Formula & System & Functional & Remark & BE(Pt 4f7/2) relative to the Fermi edge with single-line experimental calibration [eV] & Binding energy offset of the platinum 4f7/2 photoemission peak from the substrate's own peak [eV] \\
\hline
bare Pt(111) & surface Pt atom (bonded to 9 Pt, and to N of the adsorbate; 0.2 Å above the adsorbate-free surface's top heavy atom; one of 2 alike) beside the adsorbed product of the step SiMe3* → SiMe2* + Me* (earlier: SiMe3(NMe2) dissociates at its bond to NMe2), coverage 0.94 per nm² & PBEsol ΔSCF on r²SCAN+rVV10 geometries & its lab check passed, but had no case like this; the program warned about the relaxation's electronic state; the product may have lower forms & 71.28 & 0.22 \\